Simulation summary

- GaIn on top of Al₂O₃: r²SCAN with HSE06 band edges (remark: a learned potential made the glass; doubtful) Schottky barrier to the valence band 4.41 eV
- interface between La₂Si₂O₇ and GaN: r²SCAN with hybrid band edges (remark: a learned potential made the glass) valence band offset of GaN with respect to La₂Si₂O₇ 0.967 eV
- Sb₃Ti on top of HfSiO₄: r²SCAN with HSE06 band edges (remark: a learned potential made the glass; doubtful) Schottky barrier to the valence band 4.17 eV
- Zr3Ba on amorphous Al2O3: r²SCAN with HSE06 band edges (remark: a learned potential made the glass; doubtful) Schottky barrier to the valence band 5.06 eV
- amorphous Y0.5Zr0.5O1.07N0.46 on 4H-SiC: r²SCAN with hybrid band edges (remark: a learned potential made the glass) valence band offset of 4H-SiC with respect to Y₀.₅Zr₀.₅O₁.₀₇N₀.₄₆ 0.982 eV
- Ru₃La on top of Al₂O₃: r²SCAN with HSE06 band edges (remark: a learned potential made the glass; doubtful) Schottky barrier to the valence band 4.84 eV
- Ca₃Ta on top of HfSiO₄: r²SCAN with HSE06 band edges (remark: a learned potential made the glass; doubtful) Schottky barrier to the valence band 5.15 eV
- rhombohedral Bi₂Se₃(0001) with a hcp Os(0001) overlayer: r²SCAN+rVV10 with HSE06 band edges (remark: this method failed a lab check: a barrier's change between two metals on one substrate) Schottky barrier to the valence band 1.13 eV
- Be₃Ta on top of HfO₂: r²SCAN with HSE06 band edges (remark: a learned potential made the glass; doubtful) Schottky barrier to the valence band 4.26 eV
- I4/mmm MoSi2(110) on R-3m TlBiS2(0001): r²SCAN+rVV10 with HSE06 band edges (remark: this method failed a lab check: a barrier's change between two metals on one substrate) Schottky barrier to the valence band 0.884 eV
- Al₃Ir on top of HfO₂: r²SCAN with HSE06 band edges (remark: a learned potential made the glass; doubtful) Schottky barrier to the valence band 4.32 eV
- Al3Ti on amorphous ZrO2: r²SCAN with HSE06 band edges (remark: a learned potential made the glass; doubtful) Schottky barrier to the valence band 4.23 eV
- interface between B₀.₈Ba₀.₂O₁.₄ and 4H-SiC: r²SCAN with hybrid band edges (remark: a learned potential made the glass) valence band offset of 4H-SiC with respect to B₀.₈Ba₀.₂O₁.₄ 3.16 eV
- cubic PbS(100) with a hexagonal NbAu₂(112̄0) overlayer: r²SCAN+rVV10 with HSE06 band edges (remark: this method failed a lab check: a barrier's change between two metals on one substrate) Schottky barrier to the valence band 0.269 eV
- interface between LaO₀.₉₁N₀.₃₉ and 4H-SiC: r²SCAN with hybrid band edges (remark: a learned potential made the glass) valence band offset of 4H-SiC with respect to LaO0.91N0.39 0.0880 eV
- interface between Al₀.₈Ca₀.₂O₁.₄ and GaN: r²SCAN with hybrid band edges (remark: a learned potential made the glass) valence band offset of GaN with respect to Al₀.₈Ca₀.₂O₁.₄ 1.29 eV
- Ru₃Mn on top of Al₂O₃: r²SCAN with HSE06 band edges (remark: a learned potential made the glass; doubtful) Schottky barrier to the valence band 3.90 eV
- La₃Sb on top of ZrO₂: r²SCAN with HSE06 band edges (remark: a learned potential made the glass; doubtful) Schottky barrier to the valence band 4.39 eV
- Sb on top of SiO₂: r²SCAN with HSE06 band edges (remark: a learned potential made the glass; doubtful) Schottky barrier to the valence band 5.14 eV
- MoSc on top of HfO₂: r²SCAN with HSE06 band edges (remark: a learned potential made the glass; doubtful) Schottky barrier to the valence band 4.50 eV
- BeMg on top of HfO₂: r²SCAN with HSE06 band edges (remark: a learned potential made the glass; doubtful) Schottky barrier to the valence band 4.62 eV
- Hf₃Al on top of HfO₂: r²SCAN with HSE06 band edges (remark: a learned potential made the glass; doubtful) Schottky barrier to the valence band 4.34 eV
- Nb₃Au on top of ZrO₂: r²SCAN with HSE06 band edges (remark: a learned potential made the glass; doubtful) Schottky barrier to the valence band 3.90 eV
- 1L PbI₂/Rh(100): r²SCAN+rVV10 with HSE06 band edges (remark: the sheet didn't stay whole; this method failed a lab check: a barrier's change between two contacts, against spectra) Schottky barrier to the valence band 1.29 eV
- Sc₃Zn on top of HfO₂: r²SCAN with HSE06 band edges (remark: a learned potential made the glass; doubtful) Schottky barrier to the valence band 4.57 eV
- Rh₃Mo on top of HfO₂: r²SCAN with HSE06 band edges (remark: a learned potential made the glass; doubtful) Schottky barrier to the valence band 3.46 eV
- amorphous La0.5Si0.5O1.27N0.32 on GaN: r²SCAN with hybrid band edges (remark: a learned potential made the glass) valence band offset of GaN with respect to La₀.₅Si₀.₅O₁.₂₇N₀.₃₂ -0.172 eV
- Zr₃Ni on top of ZrO₂: r²SCAN with HSE06 band edges (remark: a learned potential made the glass; doubtful) Schottky barrier to the valence band 4.23 eV
- Mo₃La on top of HfO₂: r²SCAN with HSE06 band edges (remark: a learned potential made the glass; doubtful) Schottky barrier to the valence band 4.51 eV
- cubic PbS(100) with a cubic CoGa(110) overlayer: r²SCAN+rVV10 with HSE06 band edges (remark: this method failed a lab check: a barrier's change between two metals on one substrate) Schottky barrier to the valence band 0.879 eV
- CaLa on top of Al₂O₃: r²SCAN with HSE06 band edges (remark: a learned potential made the glass; doubtful) Schottky barrier to the valence band 5.04 eV
- rhombohedral Ge₄As₂Te₇(0001) with an orthorhombic ZrSi(001) overlayer: r²SCAN+rVV10 with HSE06 band edges (remark: this method failed a lab check: a barrier's change between two metals on one substrate) Schottky barrier to the valence band 0.0938 eV